formula & space group & case & functional & remark & result \\
\hline
FeSi4P4 & P1 & hole carriers & HSE06 with spin–orbit coupling & - & Seebeck coefficient (1e+18 cm⁻³ doping, 900 K) 723 uV/K; Seebeck coefficient (1e+19 cm⁻³ doping, 900 K) 526 uV/K; Seebeck coefficient (1e+20 cm⁻³ doping, 900 K) 334 uV/K; Seebeck coefficient (1e+21 cm⁻³ doping, 900 K) 178 uV/K \\
β-Ga2O3 & C2/m & holes & r2SCAN with spin–orbit coupling & - & Seebeck coefficient (1e+18 cm⁻³ doping, 900 K) 857 uV/K; Seebeck coefficient (1e+19 cm⁻³ doping, 900 K) 658 uV/K; Seebeck coefficient (1e+20 cm⁻³ doping, 900 K) 460 uV/K; Seebeck coefficient (1e+21 cm⁻³ doping, 900 K) 261 uV/K \\
cubic Rb2SnI6 & - & CB electrons & r2SCAN with spin–orbit coupling & The undoped crystal's own electrons and holes change the coefficient by 10 μV/K or more up to 10¹⁸ per cm³ at 300 K, up to 10¹⁹ at 600 K and up to 10¹⁹ at 900 K, and the second set's often at heavier doping and lower temperature too. Those values hang on the gap, and on giving electrons and holes the same relaxation time. r2SCAN usually makes a gap too narrow. HSE06 gives these bands a gap of 0.56 eV & Seebeck coefficient (1e+18 cm⁻³ doping, 900 K) -75 uV/K; Seebeck coefficient (1e+19 cm⁻³ doping, 900 K) -93 uV/K; Seebeck coefficient (1e+20 cm⁻³ doping, 900 K) -110 uV/K \\
Zn2InSbO6 & R3 & electrons & r2SCAN with spin–orbit coupling & - & Seebeck coefficient (1e+18 cm⁻³ doping, 900 K) -450 uV/K; Seebeck coefficient (1e+19 cm⁻³ doping, 900 K) -256 uV/K; Seebeck coefficient (1e+20 cm⁻³ doping, 900 K) -97 uV/K \\
Er2Mo2C3 & C2/m & hole carriers & r2SCAN with spin–orbit coupling & The undoped crystal's own electrons and holes change the coefficient by 10 μV/K or more up to 10²¹ per cm³ at 300 K, up to 10²¹ at 600 K and up to 10²¹ at 900 K, and the second set's often at heavier doping and lower temperature too. Those values, of which some even have their sign reversed, hang on the overlap, and on giving electrons and holes the same relaxation time. r2SCAN can close a real gap & Seebeck coefficient (1e+18 cm⁻³ doping, 900 K) -15 uV/K; Seebeck coefficient (1e+19 cm⁻³ doping, 900 K) -15 uV/K; Seebeck coefficient (1e+20 cm⁻³ doping, 900 K) -15 uV/K; Seebeck coefficient (1e+21 cm⁻³ doping, 900 K) -9 uV/K \\
CIPS (CuInP2S6) & Cc & electrons & r2SCAN with spin–orbit coupling & - & Seebeck coefficient (1e+18 cm⁻³ doping, 900 K) -539 uV/K; Seebeck coefficient (1e+19 cm⁻³ doping, 900 K) -344 uV/K; Seebeck coefficient (1e+20 cm⁻³ doping, 900 K) -171 uV/K; Seebeck coefficient (1e+21 cm⁻³ doping, 900 K) -73 uV/K \\
defect chalcopyrite HgGa2Se4 & I-4 & hole carriers & HSE06 with spin–orbit coupling & - & Seebeck coefficient (1e+18 cm⁻³ doping, 900 K) 691 uV/K; Seebeck coefficient (1e+19 cm⁻³ doping, 900 K) 494 uV/K; Seebeck coefficient (1e+20 cm⁻³ doping, 900 K) 306 uV/K; Seebeck coefficient (1e+21 cm⁻³ doping, 900 K) 148 uV/K \\
cubic Ca2Sn & - & CB electrons & r2SCAN with spin–orbit coupling & The undoped crystal's own electrons and holes change the coefficient by 10 μV/K or more up to 10¹⁹ per cm³ at 900 K, and the second set's often at heavier doping and lower temperature too. Those values hang on the gap, and on giving electrons and holes the same relaxation time. r2SCAN usually makes a gap too narrow. HSE06 gives these bands a gap of 0.93 eV & Seebeck coefficient (1e+18 cm⁻³ doping, 900 K) -395 uV/K; Seebeck coefficient (1e+19 cm⁻³ doping, 900 K) -411 uV/K; Seebeck coefficient (1e+20 cm⁻³ doping, 900 K) -250 uV/K; Seebeck coefficient (1e+21 cm⁻³ doping, 900 K) -97 uV/K \\